Computed values

## Cl occupying the oxygen site in amorphous 1:4:1 In-Ga-Zn oxide, averaged over sites
HSE06 (relaxed in HSE06) results
remark: a learned potential made the glass; not checked against measurements; the sites that gave a value needn't be typical; some of the neutral vacancies are shallow in r2SCAN, and may ionise in a larger cell
Fermi level, counted upwards from the conduction band minimum, at which the ion takes two electrons and parts into a neutral O vacancy and a distant ion (charge +1): 0.27 eV